First-principles data

DFT (r2SCAN) gives a neutral native zinc interstitial in Cd<sub>5</sub>ZnS<sub>2</sub>Se<sub>4</sub> (P3m1) (36-atom host supercell) (remark: doubtful) a calculated electronic gap between occupied and empty levels of 0.552 eV.
DFT (PBEsol) gives a zinc substitutional on aluminum in Ti<sub>3</sub>Al (P6<sub>3</sub>/mmc) (1 of 6 replaced) a calculated electronic gap between occupied and empty levels of 0.000 eV.
optB88-vdW gives a cadmium substitutional on gallium (site 4 of 4) in Ga<sub>4</sub>Te<sub>3</sub>Se (P3m1) (1 of 16 replaced) a calculated electronic gap between occupied and empty levels of 0.000 eV.
DFT (r2SCAN) predicts that Ga<sub>3</sub>As<sub>2</sub>Sb (P3m1) has a calculated electronic gap between occupied and empty levels of 0.000 eV.
DFT (PBEsol) gives a neutral Ge vacancy (site 3 of 5) in Ge5Si3 (P3m1) (32-atom cell) a calculated electronic gap between occupied and empty levels of 0.000 eV.
DFT (PBE) gives an indium substitutional on iron in CaMgFeH<sub>6</sub> (F-43m) (1 of 4 replaced) a calculated electronic gap between occupied and empty levels of 0.000 eV.
DFT (PBEsol) predicts that In<sub>2</sub>PAs (P-4m2) has a calculated electronic gap between occupied and empty levels of 0.092 eV.
DFT (PBE) gives a neutral Al interstitial in InGa3Al2As6 (P3m1) (36-atom cell) a calculated electronic gap between occupied and empty levels of 0.000 eV.